Simulation summary

Q: What does r2SCAN+rVV10 give for Pb₂O₃ (100) on AlInP₂ (112) [zincblende (110)]?
A: The W_sep is 1.16 J m⁻², the d_min (film–substrate) is 1.77 angstrom and the interface dipole potential is -1.11 eV.